Simulation summary

formula	symmetry	system	theory	mean electron mass [m_e]
zirconium selenide (ZrSe3)	P2_1/m, No. 11	carriers: electrons	HSE06 with spin-orbit coupling where it matters, over all directions	0.33
ScGeSe3	R-3	-	r2SCAN	1.02